Computed values

PBEsol ΔSCF on r²SCAN+rVV10 geometries run on (101) surface of α-cristobalite SiO2 with a single-silanol density of 4.9 nm⁻², Hf atom (in C8H23HfN4; bonded to 4 N, and to 2 O of the surface) of the adsorbed product of the step O-Hf(NEtMe)3* + Me2NNH2 → O-Hf(NEtMe)2(NHNMe2)* + HNEtMe (earlier: Hf(NEtMe)4 binds at O-H and loses NEtMe as HNEtMe), surface coverage 0.61 nm⁻² (remark: not checked against measurements; the product may have lower forms; less sure for a transition metal in a compound) finished: hafnium 4f7/2 photoemission binding-energy shift ΔE_b, referenced to Hf bound to 4 N in tetrakis(ethylmethylamino)hafnium gas = 0.60 eV
PBEsol ΔSCF on r²SCAN+rVV10 geometries run on hydroxylated monoclinic HfO2(-111) surface (2.3 terminal OH/nm², 2.3 bridging OH/nm²), surface Hf atom (bonded to 6 O, and to N of the adsorbate; 1.8 Å below the adsorbate-free surface's top heavy atom; one of 2 alike) beside the adsorbed product of the step O-H* + HfCp(NMe2)3 → O-Hf(C5H5)(NMe2)2* + HNMe2, surface coverage 0.76 nm⁻² (remark: its lab check passed, but had no case like this; the product may have lower forms; less sure for a transition metal in a compound) finished: ΔBE(Hf 4f7/2) vs. the substrate peak = -0.01 eV
PBEsol ΔSCF on r²SCAN+rVV10 geometries run on bare TiN(100), Hf atom (bonded to 4 N, and to N of the surface) of intact adsorbed Hf(NMe2)4, coverage 0.86 per nm² (remark: not checked against measurements; less sure for a transition metal in a compound) finished: core-level Hf 4f7/2 binding-energy shift (relative to Hf bonded to 4 N in gaseous Hf(NMe2)4, after adding the adsorbate-free surface's work function) = -1.36 eV
RPBE ΔSCF on r²SCAN+rVV10 geometries run on Mo(110)-(2×1)-O (θ = 1/2, 3-fold hollow sites), Hf atom (in Cl3Hf; bonded to 3 Cl, and to 2 O and Mo of the surface) of the adsorbed product of the step HfCl4 → HfCl3* + Cl*, surface coverage 0.89 nm⁻² (remark: not checked against measurements; the product may have lower forms; less sure for a transition metal in a compound) finished: XPS chemical shift of Hf 4f7/2 vs. Hf bonded to 4 Cl in HfCl4(g) (adsorbate-free surface work function added) = -2.89 eV